Within rev-vdW-DF2 with spin-orbit coupling, a van der Waals heterostructure of monolayer SnS2 on polar monolayer Al2Se3 (α-In2Se3 structure) (1×1 on 1×1 supercell, polar layer strained to match, on reversing its polarization from pointing away from SnS2 to pointing toward it) (remark: not checked against measurements; rough, as the gap is nearly or fully closed) is found to have a VBO change (SnS2 edge minus polar-layer edge) of -1.050 eV, a change in ΔE_C (E_C of SnS2 minus E_C of the polar layer) of -1.112 eV and a variation of the average electric potential at the SnS2 atomic positions, measured from the corresponding polar-layer average of 1.073 V.
Within ωB97X-D3(BJ), the reactant complex of the gas-phase silylation Co(acac)2 + SiHCl3 → Co(SiCl3)(acac) + Hacac (quartet; Hacac: acetylacetone (enol), acac: acetylacetonate) is found to have a Co-O bond length (bond that breaks during the reaction) of 1.95 angstrom, a Mayer bond order (MBO) of the Co–O bond cleaved during the reaction of 0.95, a H-Si bond length (bond that breaks during the reaction) of 1.46 angstrom, a Mayer bond order (MBO) of the H–Si bond cleaved during the reaction of 0.94, a cobalt–silicon distance for the bond that the reaction forms of 3.77 angstrom and a Mayer bond order of the new Co–Si bond made by the reaction of 0.00.
Within RPBE//rev-vdW-DF2, the MoI–MoSi2(110) adsorption system (tetragonal substrate, molybdenum/silicon surface termination) (remark: the same calculation in rev-vdW-DF2 missed its lab check) is found to have a formation energy relative to Mo(s), HI(g) and H2(g) of -0.07 eV.
An ordered monolayer of the alcohol C8H18O (R-OH → RO* + ½ H2, R = octyl) on bare Mo(110) (4.09 molecules per nm², 2 per cell) was studied in optB88-vdW on rev-vdW-DF2 geometries (remark: not checked against measurements), where its SAM formation energy per molecule vs the unfunctionalized surface and gas-phase precursor (negative if exothermic) equals -2.59 eV.
A surface O atom (bonded to O and 3 Hf; 3.6 Å below the adsorbate-free surface's top heavy atom; one of 2 alike) beside reacted XeF2 (split into Xe (with no bond to the surface) and 2 × F (on Hf)) on F-terminated amorphous HfO2 (6.7 F nm⁻²) (surface concentration Γ = 0.84 nm⁻²) was studied in r2SCAN ΔSCF on r2SCAN+rVV10 geometries (remark: its lab check passed, but had no case like this; one small patch, and a learned potential made the glass; the surface is metastable, as it has a lower form; other products may be lower; less sure, as electrons probably drifted into a level that the hole pulls down), where its E_B(O 1s) (adsorbate-free surface E_vac = 0, calibrated to one experimental line) equals 538.54 eV, its O 1s relative binding energy (substrate line set to zero) equals 2.91 eV and its core-hole screening contribution to the O 1s BE shift relative to the substrate signal equals 0.24 eV.
interstitial O near the a-HfO2/a-In2O3 interface (1.7 Å into the amorphous HfO2 from interface 2, bonded to 2 In + 1 O at charge +2, bonded to 2 Hf + 1 In at charge -2, Fermi level at the VBM of amorphous In2O3, against O2 molecules) was studied in r²SCAN (remark: one site in one model; its depth differs with its charge; not checked against measurements), where its defect formation energy E_f for q = +1 equals 0.03 eV.
Within ωB97M-V/SMD//B3LYP-D4, the TS2 structure on the Si–O cleavage pathway of Si(OH)F2-OSiH3 (a molecular model of SiO2) reacting with H3PO4 in water (6 further explicit waters, etchant at 1 mol/L, associative path; at this point: H transfer) is found to have a WBI of the Si–O bond to the leaving group of 0.43, an IAO charge on the central Si atom of 1.98 e and an IAO charge on the leaving O of -0.90 e.
Within rev-vdW-DF2, the reaction SiH2Cl2* → SiH2Cl* + Cl* on Si-terminated CoSi2(111) precovered with 2.7 Me-amd per nm² (1.49 nm² cell, Me-amd: N,N'-dimethylacetamidinate) (remark: this method missed its lab check on clean surfaces' barriers; the layer has a lower arrangement that the search missed; the barrier may be too low, as DFT didn't follow the whole path; any barrier to entering the layer is left out) is found to have an energy of the activated complex relative to the reactant in the gas phase of -0.57 eV.
An ordered monolayer of the phosphonic acid C12H27O3P (R-PO(OH)2 → RPO3H* + ½ H2, R = dodecyl) on pristine Nb(110) was studied in optB88-vdW on rev-vdW-DF2 geometries (remark: not checked against measurements; a small difference, which magnifies errors), where its differential reaction energy per molecule from 3.72 to 4.34 molecules/nm² (negative = favorable) equals -4.1 eV and its differential reaction energy per molecule from 4.34 to 5.21 molecules/nm² (negative = favorable) equals -4.4 eV.
An O atom (bonded to 2 Ga and 1 Zn; 3.24 Å from the defect) at an O vacancy (charge +2; the missing O was bonded to 4 Zn; nearest metals Zn at 1.6 Å, Zn at 1.9 Å, Zn at 2.2 Å, Zn at 2.5 Å and Zn at 3.1 Å) in Ga-Zn-O in the amorphous phase (Ga:Zn at. ratio 1:5) was studied in LAK on r2SCAN geometries (remark: such values missed their lab check; a learned potential made the glass; includes a lasting rearrangement of the glass; the sign means little, as η is near 1), where its ¹⁷O QCC (C_Q) equals 3.01 MHz.
C on O's site next to Si on Ga's site in beta-Ga2O3 (space group C2/m) (charge 0, spin 1/2, on the Ga site with 4 O at a mean 1.84 Å and the O site with 3 Ga at a mean 1.87 Å, about C1 symmetry, nucleus: Ga with 1 C at 1.94 Å and 5 O at 1.98 to 2.20 Å, 1.94 Å from the atom with the most spin) was studied in HSE06 (remark: the isotropic part lacks core polarization), where its principal value of A(⁶⁹Ga) closest to zero equals -189 MHz, its ⁶⁹Ga A-tensor eigenvalue of intermediate magnitude equals -202 MHz and its largest-magnitude principal value of the ⁶⁹Ga hyperfine tensor equals -204 MHz.
The reaction O-Al(iBu)2* → O-AlH(iBu)* + Me2C=CH2 (β-hydride elimination; following O-H* + Al(iBu)3 → O-Al(iBu)2* + isobutane; the grafted Al is bonded to one O and one OH of the surface) on α-cristobalite SiO2(101) with 4.9 single silanols per nm² (1.63 nm² cell) was studied in RPBE//r2SCAN+rVV10 (remark: not checked against measurements; a higher saddle may lie on the way; the path ends above the lowest product, and the step's own rise may be far lower), where its overall activation energy (maximum energy increase from any state to any later state, including desorption) equals 1.62 eV.
Within transition-state theory on r2SCAN+rVV10, an individual Zr atom on an uncovered ZrN(100) substrate (remark: this method missed its lab check on barriers; the program warned about an electronic state) is found to have a single-path hopping rate in the most favorable direction at 25 °C of 1.3e-05 s⁻¹, a single-path hopping rate in the most favorable direction at 100 °C of 0.037 s⁻¹, a single-path hopping rate in the most favorable direction at 250 °C of 320 s⁻¹ and a single-path hopping rate in the most favorable direction at 400 °C of 49000 s⁻¹.
the gas-phase proton-transfer reaction WH3(O)Cl + H2 → WH4(O) + HCl was studied in ωB97M-V//ωB97X-D3(BJ) (remark: this method missed its lab check on transition metals' reaction enthalpies), where its ΔH of reaction at 298 K equals 179.4 kJ mol⁻¹, its reaction free energy ΔG at 100 °C and 1 bar equals 169.3 kJ mol⁻¹, its reaction free energy ΔG at 200 °C and 1 bar equals 166.8 kJ mol⁻¹, its reaction free energy ΔG at 300 °C and 1 bar equals 164.6 kJ mol⁻¹ and its reaction free energy ΔG at 400 °C and 1 bar equals 162.4 kJ mol⁻¹.
Within r2SCAN on r2SCAN+rVV10 geometries, one N2 molecule in a-Y2O3 (deepest energy well in a single cell, centered 1.04 Å from the closest atom of the undisturbed matrix, with a closest contact of 2.46 Å between N and Y) (remark: not checked against measurements; a learned potential made the glass; bonds of the glass change) is found to have a solution energy (relative to the free gas, negative if bound) of 0.64 eV.
Within r2SCAN on HSE06 geometries, Mg on B's site next to a vacancy of N in BN (space group F-43m) (charge -1, spin 1/2, about Cs symmetry, nucleus: Mg with 3 N at 1.93 to 1.95 Å, part of the defect, 2.28 Å from the atom with the most spin) (remark: the isotropic part lacks core polarization) is found to have an isotropic HFCC of magnesium-25 of 1.17 MHz and a b(²⁵Mg) = (A∥ − a)/2 of -3.07 MHz.
Within r²SCAN, a sulfur-for-oxygen substitution in bixbyite In2O3 (space group Ia-3, no. 206) (charge 0, C1 symmetry, local vibrational mode: the only one, mainly a stretch of In-S, in a phonon gap) (remark: may lie within the host's longitudinal optical band) is found to have a KE(defect S)/KE(mode) of 0.25, a modal KE fraction (In neighbour, 2.49 Å from defect S) of 0.16, a modal KE fraction (In neighbour, 2.35 Å from defect S) of 0.05 and an angular deviation from ⟨111⟩ of the motion of the sulfur atom in the defect of 7 degrees.
Within r²SCAN, a Zn atom (neighbours O at 1.89, 1.96, 1.98 and 2.05 Å; nearest metal Ga at 2.98 Å; 2.34 Å from the defect) at interstitial H (charge +1; as a hydroxyl; nearest metals Zn at 2.3 Å, Ga at 2.4 Å, Zn at 2.5 Å, Ga at 2.7 Å and Ga at 3.2 Å) in Ga-Zn-O in the amorphous phase (Ga:Zn at. ratio 2:1) (remark: such values missed their lab check; a learned potential made the glass; includes a lasting rearrangement of the glass; the sign means little, as η is near 1) is found to have a zinc-67 quadrupolar coupling C_Q of 23.8 MHz and a quadrupolar asymmetry of 0.98.
Within BEEF-vdW + harmonic transition-state theory on rescaled rev-vdW-DF2 geometries and vibrations, inward diffusion of B at the Si-terminated C49-TiSi2(021) surface (axes a < c < b, 1.2 B atoms/nm², from its most stable site on the surface to that up to 2.37 Å deep) (remark: not checked against measurements; the real surface would probably be partly covered by its own adatoms; the saddle leads to a state with a displaced host atom) is found to have a decadic logarithm of the 200 °C rate coefficient in s⁻¹ of -2.3, a decadic logarithm of the 300 °C rate coefficient in s⁻¹ of 0.4 and a decadic logarithm of the 400 °C rate coefficient in s⁻¹ of 2.3.
Within r²SCAN, Ni at the Σ17 (410)[001] symmetric tilt grain boundary in fcc Cu (substituting on the most compressed Cu site, one solute atom per 0.79 nm²) (remark: this method missed its lab check) is found to have a solute segregation energy, referenced to a substitutional site in bulk Cu (negative values favour segregation) of 0.06 eV.
Within r²SCAN, near-interface N vacancy in Al2SiO5/GaN(0001) (0.8 Å into the GaN from interface 2, the N face, (000-1), of GaN against Al2SiO5, total charge +2, reaction: H in the N vacancy → the vacancy + H on a nearby anion) (remark: one path at one site in one model; may include a change elsewhere in the stack; not checked against measurements) is found to have a forward reaction barrier of 2.10 eV, an E_a,rev of 0.37 eV and a reaction energy (negative = exothermic) of 1.74 eV.
The reaction CH3* + H* → CH4(g) (recombinative desorption) at the two atoms of one dimer (C-CH3 and C-H) on otherwise H-covered diamond(001)-2×1 (1.01 nm² cell) was studied in ωB97M-V//r2SCAN+rVV10 with a CCSD(T) cluster correction (remark: not checked against measurements), where its reaction energy to the separated products equals 3.00 eV, its reaction energy to the adsorbed products, before desorption equals 2.84 eV and its desorption energy E_des (gaseous product) equals 0.16 eV.
Zn on Si's site next to interstitial Cr in diamond cubic Si (space group Fd-3m) (charge +1, spin 3/2, about C3v symmetry, nucleus: Si with 4 Si at 2.35 to 2.36 Å, 4.7 Å from the atom with the most spin, mean of 3 alike) was studied in r2SCAN on HSE06 geometries (remark: may be spin-contaminated; the isotropic part lacks core polarization), where its ²⁹Si a_iso equals -3.20 MHz and its A_dip(²⁹Si) (A∥ = A_iso + 2A_dip) equals -0.15 MHz.
An ordered monolayer of the carboxylic acid C12H25NO2 (R-COOH → RCOO* + ½ H2, R = 11-aminoundecyl) on pristine Ir(111) (5.24 × 10¹⁴ molecules/cm², 1 per cell) was studied in optB88-vdW on rev-vdW-DF2 geometries (remark: not checked against measurements; a thicker slab probably binds a little more strongly), where its SAM formation energy per molecule vs the unfunctionalized surface and gas-phase precursor (negative if exothermic) equals -2.10 eV.
Within HSE06 ΔSCF on r2SCAN geometries, an In atom (with a share of the trapped electrons; neighbours O at 2.12, 2.23, 2.33, 2.47 and 2.53 Å; nearest metal In at 3.02 Å; 4.18 Å from the defect) at interstitial H (charge -1; as a hydroxyl; nearest metals Zn at 2.4 Å, Zn at 2.5 Å, Ga at 2.9 Å, Ga at 3.2 Å and In at 3.3 Å) in amorphous In-Ga-Zn oxide (In:Ga:Zn = 3:1:2) (remark: not checked against measurements; a learned potential made the glass; it may ionize in a larger cell; metals trap two of the electrons, and in HSE06 such forms are almost never as stable as charge +1; includes a lasting rearrangement of the glass; without the cell's charged background, about 0.2 eV higher per unit of positive charge) is found to have an In 3d binding energy relative to the average for indium in the defect-free film of -0.84 eV.
An O atom (bonded to 3 Hf at 2.02 to 2.25 Å; 1.9 Å from the defect's centre; 4.9 Å into the amorphous HfO2 from the interface) at an O vacancy (charge +2; 5.1 Å into the amorphous HfO2 from the interface) in a stack of amorphous HfO2 on monolayer MoS2 was studied in PBEsol ΔSCF on HSE06+D3(BJ) geometries (remark: atoms' shifts narrowly missed their lab check; one small model of the interface; includes a wider rearrangement of the stack), where its O 1s binding energy shift relative to the average inside the defect-free amorphous HfO2 equals 0.81 eV, its initial-state contribution to the O 1s core-level shift relative to the mean line position inside defect-free amorphous HfO2 equals 0.84 eV and its total minus initial-state O 1s BE shift, both measured from the mean line inside the amorphous HfO2 with the defect absent equals -0.03 eV.
Within r2SCAN+rVV10, the reaction HBr(g) → HBr(surface, split or whole) on initially bare tetragonal SrTiO3(001), SrO-ended, after adsorbing 9.9 HBr per nm² (1.21 nm² cell) (remark: not checked against measurements; a lower structure may exist; a rebuilt layer, which a real surface needn't reach) is found to have an average ΔE of reaction over the coverage range from zero to the present coverage of -1.86 eV and a mean differential reaction energy over the coverage step from 7.4 per nm² to this coverage of -1.32 eV.
Within r²SCAN, w-ZnS:Mg with Mg at 4.17% of cation sites (no applied stress, one SQS realization with cell contents Zn46Mg2S48, uniformly poled (one domain)) (remark: not checked against measurements) is found to have a piezoelectric strain coefficient d33 of 2.0 pm/V, a piezoelectric strain coefficient d31 of -1.3 pm/V, a piezoelectric strain coefficient d15 of -3.9 pm/V and a thin-film piezoelectric coefficient d33,f along c, substrate-clamped of 1.24 pm/V.
Nb on As's site in monoclinic As2Se3 (space group P21/c) (on the 4e site with 3 Se neighbours at a mean 2.43 Å, with the pure elements as reservoirs) was studied in r2SCAN+rVV10 with HSE06 band edges (remark: not checked against measurements), where its formation energy with the Fermi level at midgap equals -0.15 eV and its defect charge state q (E_F at midgap) equals 0.00 e.
C on O's site next to Si on Al's site in α-Al2O3 (space group R-3c) (charge +1, spin 1, about C1 symmetry, nucleus: Al with 5 O at 1.84 to 1.98 Å and 1 C at 2.00 Å, 2.0 Å from the atom with the most spin) was studied in DD-PBE0 on HSE06 geometries (remark: the isotropic part lacks core polarization), where its ²⁷Al Fermi contact coupling A_iso equals 21.8 MHz and its ²⁷Al dipolar hyperfine coupling b (A_∥ = a_iso + 2b) equals 5.19 MHz.
Within HSE06 (relaxed in HSE06), H interstitial in amorphous In-Ga-O (In:Ga = 2:1) (180-atom supercell, sample 3) (remark: a learned potential made the glass; the activation energy is too high, to judge by measurements) is found to have an E_m (long-range, from the deepest site), q = +1 of 1.36 eV.
a Ga vacancy near the interface of pseudomorphic In0.5Ga0.5As on InP(001) (8.1 Å into the In0.5Ga0.5As from interface 1, at a site bonded to 4 As, Fermi level at the VBM of In0.5Ga0.5As, against α-Ga) was studied in HSE06 (remark: one site in one model; the defect moves or rebonds away from this site; a hybrid's energy for a metal is a doubtful reference; not checked against measurements), where its defect formation energy E_f for q = +3 equals 3.03 eV, its defect formation energy E_f for q = +2 equals 3.18 eV and its defect formation energy E_f for q = 0 equals 3.57 eV.